* CdSiPBi [#24]: HSE06 formation energy from the elements 0.04 eV per atom
* Ag3PO4 [#164], ε_[11-20] = +1%, uniaxial: optB86b-vdW calculated Eg (direct) 0.945 eV